First-principles data

crystal & symmetry & functional & calculated band gap [eV] \\
\hline
hexagonal Ti$_4$InAlP$_2$ & P$\bar{6}$m2 & DFT (PBE) & 0.0 \\